Computed values

At the HSE06 (partly with r2SCAN force constants) + T-matrix and Boltzmann transport level, substitutional Ti on the C site (Ti$_{C}$) in 4H-silicon carbide (space group P6$_{3}$mc) (4H structure, Ti relaxed to an interstitial-like position next to the vacant hexagonal carbon site, defect charge +2, excluding scattering by free carriers, mean over crystal directions) (remark: the same calculation in r2SCAN missed its lab check on dopants that give free carriers; the defect's scattering is probably a little low; rough, as it's largely extrapolated to long waves; from a small supercell, whose images affect the defect strongly) shows a phonon thermal conductivity at room temperature and a defect density of 1 × 10²¹ cm⁻³ of 66.4 W/mK.